Na6Ba2Mg [C2/m, monoclinic] by r2SCAN, from the Fermi surface => mean plasma frequency 2.43 eV
Sc3SiS2 [Immm] by r2SCAN, from the Fermi surface => mean plasma frequency 4.14 eV
Cs2Pd2Sn [R-3m] by r2SCAN+rVV10, from the Fermi surface => mean plasma frequency 3.54 eV
Ta3Mo [Fm-3m] by r2SCAN, from the Fermi surface => mean plasma frequency 8.36 eV
Nb6PdGa [Pm-3, cubic] by r2SCAN, from the Fermi surface => mean plasma frequency 3.47 eV
CoBe2 [I4/mmm] by r2SCAN, from the Fermi surface => mean plasma frequency 5.46 eV
Pd2BiTe [P-6m2] by r2SCAN, from the Fermi surface => mean plasma frequency 5.24 eV
Li2LaNb2O7 [I4/mmm] by r2SCAN, from the Fermi surface => mean plasma frequency 2.66 eV